Simulation summary

crystal  system  method  remark  result
unsupported 8-cation-layer ZrO2 (011) slab cleaved from the monoclinic P21/c phase  1 O replaced by NH on each surface per 38 Å² cell  r2SCAN+rVV10  not checked against measurements  surface energy per unit area (mean of both faces, relative to the crystal and free NH3 and H2O at 0 K) 2.24 J/m2; total energy referenced to the monoclinic (P21/c) bulk crystal and isolated NH3 and H2O at T = 0 K 663.9 meV per cation; energy of reaction of the bare film with NH3 to release H2O, per O replaced by NH (exothermic if negative) 1.046 eV
unsupported 8-cation-layer (011) slab cleaved from ferroelectric o-HfO2 (Pca21)  c as the polar axis, uptake of 3 H2O per surface plus transfer of 1 H⁺ from the positive to the negative surface, cell area 37 Å²  one-shot HSE06 on r2SCAN+rVV10 orbitals and geometries  not checked against measurements  surface energy per unit area (mean of both faces, relative to the crystal and free H2O at 0 K) -0.07 J/m2; excess energy over the bulk monoclinic (P21/c) polymorph and free H2O molecules at 0 K 50.2 meV per cation; ΔE_bulk of the parent phase relative to the m-phase (P21/c) 71.9 meV per cation
unsupported 4-cation-layer (111) slab cleaved from ferroelectric o-Hf0.5Zr0.5O2 (Pca21)  polar axis: c, ordering: alternate Hf and Zr planes, cell area: 45 Å², adsorbed per face: 4 H2O/cell, positive-to-negative face transfer: 1 H⁺/cell  r2SCAN on r2SCAN+rVV10 geometries  not checked against measurements  surface energy per unit area (mean of both faces, relative to the crystal and free H2O at 0 K) -0.32 J/m2; excess energy over the bulk monoclinic (P21/c) polymorph and free H2O molecules at 0 K -59.1 meV per cation; ΔE_bulk of the parent phase relative to the m-phase (P21/c) 54.6 meV per cation; H2O uptake energy per cell with respect to the clean slab (negative values favor uptake) -9.662 eV